{"compound": "O(2×2)/Ru(0001) surface with hcp-site O at 1/4 ML coverage", "system": "C atom (bonded to 2 F and C, and to Ru of the surface) of intact adsorbed hexafluorobutadiene, surface coverage 0.99 nm⁻²", "method": "r2SCAN ΔSCF on r2SCAN+rVV10 geometries", "remark": "not checked against measurements; at best metastable, as a reacted form is lower; a bond of the surface opens", "ΔBE(C 1s) vs. C bonded to 2 F and C in C4F6(g) after adding Φ of the adsorbate-free surface [eV]": -3.54, "initial-state contribution to the C 1s core-level shift relative to C bonded to 2 F and C in gas-phase C4F6 (work function of the adsorbate-free surface added) [eV]": -0.64, "final-state contribution ΔE_final to the C 1s BE shift from C bonded to 2 F and C in gaseous C4F6 (vacuum-referenced by adding the adsorbate-free surface's work function) [eV]": -2.90}
{"compound": "hydroxylated (-111) face of monoclinic-phase ZrO2 bearing 4.5 bridging OH groups per square nanometer", "system": "C atom (in C4H9S; bonded to 3 H and C) of reacted BuSH (split into C4H9S (on Zr) and H (on O)), surface coverage 0.75 nm⁻²", "method": "r2SCAN ΔSCF on r2SCAN+rVV10 geometries", "remark": "not checked against measurements; other products may be lower", "core-level C 1s binding-energy shift (relative to C bonded to 3 H and C in gaseous BuSH) [eV]": -1.49, "initial-state part of the C 1s shift (relative to C bonded to 3 H and C in gaseous BuSH) [eV]": -0.39, "final-state (screening) part of the C 1s shift (relative to C bonded to 3 H and C in gaseous BuSH) [eV]": -1.10}
{"compound": "β-Si3N4(0001) with 6.0 NH2 and 6.0 NH per nm²", "system": "C atom (in C6H16HfN2; bonded to 3 H and C; one of 2 alike) of the adsorbed product of the step N-H* + N-Hf(NEtMe)3* → (N)2Hf(NEtMe)2* + HNEtMe (earlier: Hf(NEtMe)4 binds at N-H and loses NEtMe as HNEtMe), coverage 0.67 per nm²", "method": "r2SCAN ΔSCF on r2SCAN+rVV10 geometries", "remark": "not checked against measurements; the product may have lower forms", "C 1s binding energy shift relative to C bonded to 3 H and one C in gas-phase Hf(NEtMe)4 [eV]": -1.21, "initial-state part of the C 1s shift (relative to C bonded to 3 H and C in gaseous Hf(NEtMe)4) [eV]": -0.40, "final-state (screening) part of the C 1s shift (relative to C bonded to 3 H and C in gaseous Hf(NEtMe)4) [eV]": -0.81}
{"compound": "bare, unpassivated (0001) surface of the α polymorph of Al2O3", "system": "C atom (bonded to 2 O and C, and to O of the surface) of intact adsorbed CF3COOH, surface coverage 0.73 nm⁻²", "method": "HSE06 ΔSCF on r2SCAN+rVV10 geometries", "remark": "not checked against measurements; at best metastable, as a reacted form is lower; a bond of the surface opens", "BE(C 1s) − BE(C 1s, C bonded to 2 O and C in CF3COOH gas) [eV]": -1.67}
{"compound": "amorphous SiO2 bearing 4.1 OH groups per square nanometer", "system": "C atom (in C3H9HfNO; bonded to 3 H and C) of the adsorbed product of the step (O)2Hf(NEtMe)2* + H2O → (O)2Hf(NEtMe)(OH)* + HNEtMe (earlier: Hf(NEtMe)4 binds at O-H and loses NEtMe as HNEtMe, then the grafted group loses NEtMe as HNEtMe to another O-H), surface coverage 0.69 nm⁻²", "method": "HSE06 ΔSCF on r2SCAN+rVV10 geometries", "remark": "not checked against measurements; one small patch, and a learned potential made the glass; the surface is metastable, as it has a lower form; the product may have lower forms", "C 1s binding energy shift relative to C bonded to 3 H and one C in gas-phase Hf(NEtMe)4 [eV]": -0.13}
{"compound": "p(2×1)-O/Mo(110) (0.5 ML, threefold hollow)", "system": "C atom (in C4H10AlO; bonded to H, O and 2 C) of reacted AlMe2(OiPr) (split into C4H10AlO (on Mo and O) and CH3 (on Mo)), surface coverage 0.89 nm⁻²", "method": "PBEsol ΔSCF on r2SCAN+rVV10 geometries", "remark": "not checked against measurements; other products may be lower", "core-level C 1s binding-energy shift (relative to C bonded to H, O and 2 C in gaseous AlMe2(OiPr), after adding the adsorbate-free surface's work function) [eV]": -0.37}
{"compound": "clean C54 TiSi2(001) surface", "system": "C atom (in CH3; bonded to 3 H, and to Si of the surface) of reacted InMe3 (split into C2H6In (on Si and Ti) and CH3 (on Si)), surface coverage 0.64 nm⁻²", "method": "RPBE ΔSCF on r2SCAN+rVV10 geometries", "remark": "not checked against measurements; the thin slab distorts; the surface is metastable, as it has a lower form; other products may be lower", "C 1s core-level shift relative to C bonded to 3 H and In in gas-phase InMe3, with the work function of the adsorbate-free surface added [eV]": -1.51}
{"compound": "Si(111), with one H on each top Si atom", "system": "C atom (in C3H9Si; bonded to 3 H and Si; one of 3 alike) of the adsorbed product of the step Si-H* + SiMe3(NMe2) → Si-SiMe3* + HNMe2, coverage 0.87 per nm²", "method": "r2SCAN ΔSCF on r2SCAN+rVV10 geometries", "remark": "not checked against measurements; the product may have lower forms", "ΔEB(C 1s) relative to C bound to one Si and 3 H in gaseous (CH3)3SiN(CH3)2 [eV]": -0.97, "C 1s core-level shift in the initial-state approximation, referenced to C bonded to 3 H and Si in gaseous Me3SiNMe2 [eV]": 0.55, "core-hole screening contribution to the C 1s BE shift with respect to C bonded to 3 H and one Si in the free Me3SiNMe2 molecule [eV]": -1.52}